## Ag$_2$Zn$_2$Sn (space group P4/mbm), (100) surface, 7.8 Å thick layer
r2SCAN meta-GGA results
surface formation energy: 0.61 J/m^2

## ScZrRuCo (space group P4mm), (110) surface, 6.7 Å thick layer
DFT (PBEsol) results
work function φ: 4.26 eV

## AuInSn (space group P4$_2$/mmc)
DFT (PBEsol) results
near-Fermi-level density of states (DOS, window half-width ≈ 0.4 eV): 0.339 states/eV per atom

## PbFAt, antimony dopant on a lead site in a sheet, 1 in every 8 substituted
HSE06 hybrid DFT results
remark: doubtful: it includes the strain energy of another functional's geometry
ΔE$_{sub}$: 2.01 eV

## Ni6Zn2C (space group Fm-3m)
r2SCAN+rVV10 results
cell volume per atom: 10.4 A^3/atom

## Pt$_5$Pd$_2$Zn (space group Pbam)
PBEsol+DMFT results
highest long-lived on-site d-electron moment in the paramagnetic (PM) phase: 0.078 μ_B
maximum short-time (τ = 0) d-shell moment: 0.738 μ_B

## K$_2$PdCd$_2$Cl$_8$ (space group C2/m)
DFT (PBEsol) results
cell volume per atom: 24.8 A^3/atom

## Pt$_2$GeSi (space group Pmc2$_1$), (100) surface, 9.1 Å thick layer
r2SCAN+SOC results
near-Fermi-level density of states (DOS, window half-width ≈ 0.2 eV): 0.345 states/eV per atom

## ZrCu3 (space group C2/m)
r2SCAN meta-GGA results
a: 8.528 angstrom
lattice parameter b: 4.923 angstrom
cell length c: 8.602 angstrom

## CuZnBi (space group F$\bar{4}$3m), tellurium dopant on a bismuth site, 25% Te-doped
r2SCAN meta-GGA results
a: 6.215 angstrom
⟨d⟩ from the doped site to its 4 NNs: 2.652 angstrom
change in average atomic volume: -0.497 %

## Ca$_2$CdPSb (space group Cmc2$_1$)
PET-OMAD-S (machine-learned potential) results
Debye characteristic temperature from elastic data: 280.7 K

## Sc$_2$SiTe (space group R$\bar{3}$m), (10$\bar{1}$0) surface, 6.8 Å thick layer
r2SCAN meta-GGA results
mean nearest-neighbour (NN) spacing: 2.692 angstrom
vertical distance between the film's topmost and bottommost nuclei: 6.500 angstrom
minimum nearest-neighbour distance: 2.503 angstrom

## HfNbCoSi$_2$ (space group C2/m), (010) surface, 3.8 Å thick layer
r2SCAN meta-GGA results
surface formation energy: 2.57 J/m^2

## W2Si (space group I4/mcm)
MS-PBEl results
near-Fermi-level density of states (DOS, window half-width ≈ 0.4 eV): 0.578 states/eV per atom

## V$_7$Sn (space group I4/mmm)
DFT (PBEsol) results
cell volume per atom: 13.9 A^3/atom

## NbMoAg2Al4 (space group Pmm2), neutral Al vacancy (site 1 of 4), 32-atom cell, from the pure elements
DFT (PBEsol) results
E$_f$: 2.78 eV

## V$_3$Pd$_5$ (space group Cmmm), niobium dopant on a vanadium site (next to 8 Pd and 4 V), 1 in every 12 substituted
r2SCAN meta-GGA results
ΔE$_{sub}$: -0.08 eV

## LiTl$_2$SbCl$_6$ (space group C2/m), neutral thallium vacancy defect, 30-atom cell, chemical potentials of the pure elements
DFT (PBEsol) results
E$_f$: 2.08 eV

## Mg3HfTiMnN6 (space group C2)
HSE06 hybrid DFT results
remark: doubtful: it includes the strain energy of another functional's geometry
energy relative to the composition-weighted average of Mg$_3$HfTi$_2$N$_6$ and Mg$_3$HfMn$_2$N$_6$ in their C2/m forms: 7.380 meV per atom

## In$_5$P$_2$AsSb$_2$ (space group Imm2), (100) surface, 4.4 Å thick layer
SG4 results
remark: doubtful: it includes the strain energy of another functional's geometry
surface formation energy: 0.41 J/m^2

## Cu$_3$PtCo$_4$O$_8$ (space group R$\bar{3}$m)
r2SCAN meta-GGA results
E$_{form}$: -1.09 eV per atom

## Bi4SeS2Te3 (space group Pm)
PET-MAD-S 1.6+D3(BJ) (machine-learned potential) results
cell volume per atom: 30.5 A^3/atom

## CsHSe, (100)-oriented slab, ~10 Å thick, indexed on the ordered crystal's axes, outermost Cs replaced by Tl
DFT (PBEsol) results
E$_{vac}$ − E$_{CBM}$: 2.69 eV

## Mo$_2$Co$_3$RhCu$_2$ (space group C222)
r2SCAN-L results
remark: doubtful: it includes the strain energy of another functional's geometry
E$_{form}$: 0.09 eV per atom